crystal & space group & functional & result & experiment \\
\hline
K$_4$HgF$_6$ & #167 & DFT (r2SCAN) & calculated E$_{gap}$ 3.7 eV & - \\
CaUF$_6$ & #225 & r²SCAN+U & number of 6d electrons per uranium atom in filled states 1.1; mean energy of the filled uranium 6d states measured from the valence band edge -5.58 eV; number of 5f electrons per uranium atom in filled states 2.6; mean energy of the filled uranium 5f states measured from the valence band edge -1.27 eV; number of 2p electrons per fluorine atom in filled states 5.5; mean energy of the filled fluorine 2p states measured from the valence band edge -4.90 eV & - \\
LaRhZn & #189 & DFT (r2SCAN) & maximum ρλ over the transport axes 21.7 ×10⁻¹⁶ Ω m² & - \\
K2CoPt2O6 & C2/m & r²SCAN+U & asymptotic Curie temperature 0.90 K & - \\
Y3PdAl5 & P-62m & DFT (r2SCAN) & G 65.0 GPa; E 157 GPa; Poisson's ratio ν 0.21; density ρ 4.55 g/cc; bulk modulus 88.8 GPa; universal anisotropic index 0.29 & - \\
barite-type CaSO$_4$ & - & DFT (r2SCAN) & energy above the convex hull 44 meV atom⁻¹; cohesive energy 5.08 eV atom⁻¹; density ρ 3.20 g/cc & CaSO4 (Cmcm): cohesive energy = 2887.8 kJ/mol (298.15 K, enthalpy of atomisation at 298 K); CaSO4 (anhydrite, Cmcm): density = 2.9 g/cm³ \\
Y2MnRh4As3 & P-4m2 & DFT (r2SCAN) & volume 17 Å^3/atom & - \\
KNaLaNbO5 & P4/nmm & DFT (r2SCAN) & valence-band separation E$_{v1}$ − E$_{v2}$ 0.00 eV & - \\
KLuMo$_2$O$_8$ & #164 & DFT (r2SCAN) & m*$_{DOS}$ (electrons) 3.3 m₀; effective DOS N$_c$ (T = 300 K) 1.5e+20 cm^-3; energy distance from the lowest conduction band to the next 0.00 eV; effective hole mass 7.6 m₀; valence-band density-of-states effective mass 18 m₀; effective density of states in the valence band at 300 K 1.9e+21 cm^-3 & - \\
BaNi3Ge2 & P63/mmc & DFT (r2SCAN) & average Bader charge of Ba 1.19 e; average Bader charge of Ni -0.19 e; average Bader charge of Ge -0.31 e & - \\
HfMnCo2 & P4/mmm & DFT (r2SCAN) & fractional change in magnetic moment per fractional change in volume 0.70; bulk modulus 165 GPa & - \\
Li$_2$Po & #225 & r²SCAN+rVV10 & m*$_{DOS}$ (electrons) 0.76 m₀; effective DOS N$_c$ (T = 300 K) 1.7e+19 cm^-3; energy distance from the lowest conduction band to the next 2.15 eV; effective hole mass 0.68 m₀; valence-band density-of-states effective mass 2.3 m₀; effective density of states in the valence band at 300 K 8.5e+19 cm^-3 & - \\
B$_4$CuLi$_2$O$_{10}$Pb$_2$ & C2/c & r²SCAN+U & Li-site V$_{zz}$ 0.197 ×10²¹ V/m²; EFG asymmetry (Li) 0.77; abs(C$_Q$) for Li 0.191 MHz; highest Li NQR frequency 0.104 MHz; Pb-site V$_{zz}$ -41.1 ×10²¹ V/m²; EFG asymmetry (Pb) 0.54 & - \\
BiMnFeAmO6 & P21 & r²SCAN+U & formation energy -2.1 eV atom⁻¹ & - \\
Ga2SnSe4 & Cccm & r²SCAN+rVV10 & pressure derivative of the band gap -100 meV/GPa; calculated dE_g/d ln V 3.94 eV; calculated slope of the minimum direct gap vs. ln(V/V$_0$) 3.54 eV; bulk modulus 39.2 GPa & - \\
BaSrGeO$_4$ & #19 & DFT (r2SCAN) & Ba-site V$_{zz}$ -10.0 ×10²¹ V/m²; EFG asymmetry (Ba) 0.43; abs(C$_Q$) for Ba 57.0 MHz; highest Ba NQR frequency 29.4 MHz; Sr-site V$_{zz}$ 4.24 ×10²¹ V/m²; EFG asymmetry (Sr) 0.56 & - \\